First-principles data

rhombohedral MnCo4Ga3 [R-3m, No. 166], -2.4% biaxial strain in the (0001) plane / HISS (remark: doubtful) / strain energy 10.29 meV atom⁻¹ / mean in-plane stress σ_∥ (positive = tensile) -5.538 GPa
rhombohedral In4GaP3Sb2 [R3m, No. 160], +1.6% biaxial strain in the (11-20) plane / r2SCAN+D4 / strain energy 4.777 meV atom⁻¹ / mean in-plane stress σ_∥ (positive = tensile) 1.760 GPa
tetragonal Sr2MnSnO6 [I4/m, No. 87], +2.4% biaxial strain in the (001) plane / PET-OMat-S (machine-learned potential) / strain energy 11.31 meV atom⁻¹ / mean in-plane stress σ_∥ (positive = tensile) 5.731 GPa
orthorhombic Hg3ZnSeTe3 [Pmm2, No. 25], +2.4% biaxial strain in the (001) plane / r2SCAN+D4 / strain energy 4.439 meV atom⁻¹ / mean in-plane stress σ_∥ (positive = tensile) 0.907 GPa
monoclinic AgAuS [P21/m, No. 11], -1% biaxial strain in the (100) plane / r2SCAN+D3(BJ) / strain energy 0.972 meV atom⁻¹ / mean in-plane stress σ_∥ (positive = tensile) -0.729 GPa
rhombohedral LaBN2 [R-3m, No. 166], -1.5% biaxial strain in the (10-10) plane / PET-MAD-S 1.6 (machine-learned potential) / strain energy 4.315 meV atom⁻¹ / mean in-plane stress σ_∥ (positive = tensile) -2.879 GPa
rhombohedral In2Al2PAs3 [R3m, No. 160], +1.12% shear strain between [1-100] and [11-20] / DFT (LDA) / strain energy 0.375 meV atom⁻¹ / tangential stress 0.437 GPa
famatinite (Cu3SbS4), +2% uniaxial strain along [100] / SevenNet-l3i5 (machine-learned potential) / strain energy 0.754 meV atom⁻¹ / uniaxial stress (tension positive) 0.630 GPa